Crystal  Symmetry  Case  Functional  Theoretical band gap [eV]
AlCd₂LiO₄  I4̄2m, #121  lattice parameters set to LiZn₂AlO₄ values  HSE06 hybrid DFT  3.10
Zr8SeS3  Imm2  -  HSEsol  0.00